{"compound": "Cs4KRb3Te4", "space_group": "P-43m, cubic", "method": "DFT (r2SCAN)", "formation energy from the elements [eV atom⁻¹]": -1.21}
{"compound": "Ca2ZnSn", "space_group": "P4/mmm, tetragonal", "method": "hybrid DFT (HSE06)", "formation energy from the elements [eV atom⁻¹]": -0.46}
{"compound": "Cu2MnGeSe3Te", "space_group": "Cm, monoclinic", "method": "DFT (r2SCAN)", "formation energy from the elements [eV atom⁻¹]": -0.39}
{"compound": "ZrTiGeS6", "space_group": "P3m1, trigonal", "method": "rVV10", "formation energy from the elements [eV atom⁻¹]": -1.13}
{"compound": "GaB2N2P", "space_group": "I-4m2, tetragonal", "method": "DFT (PBEsol)", "formation energy from the elements [eV atom⁻¹]": -0.40}
{"compound": "NbOsP", "space_group": "F-43m", "method": "GAM", "formation energy from the elements [eV atom⁻¹]": 0.03}
{"compound": "AgPd5Al4", "space_group": "P4/mmm, tetragonal", "method": "hybrid DFT (HSE06)", "remark": "doubtful: it includes the strain energy of another functional's geometry", "formation energy from the elements [eV atom⁻¹]": -0.93}
{"compound": "CaCd3ZnTe5", "space_group": "R3m, rhombohedral", "method": "SOGGA", "formation energy from the elements [eV atom⁻¹]": -0.48}
{"compound": "Lu5C", "space_group": "R-3m, rhombohedral", "method": "DFT (PBEsol)", "formation energy from the elements [eV atom⁻¹]": -0.16}
{"compound": "ZrTiGe2O8", "space_group": "Immm, orthorhombic", "method": "RPA@r2SCAN", "formation energy from the elements [eV atom⁻¹]": -2.58}
{"compound": "Hf3Sc5In", "space_group": "Imm2", "method": "hybrid DFT (HSE06)", "formation energy from the elements [eV atom⁻¹]": -0.02}
{"compound": "LiIrO2", "space_group": "P-3m1, trigonal", "method": "RPA@r2SCAN", "formation energy from the elements [eV atom⁻¹]": -1.11}